C15 W2Zr, uniaxial strain ∥ [111]: +2.4% by DFT-LDA -> DOS within ~0.2 eV of EF 0.459 states/eV per atom, energy relative to the unstrained structure 7.634 meV atom⁻¹, axial stress under uniaxial loading (tensile positive) 6.107 GPa
Ge2Ni3PdSi2 (#6), biaxial ε∥ = +0.8%, (100) plane by r2SCAN meta-GGA -> DOS within ~0.2 eV of EF 0.267 states/eV per atom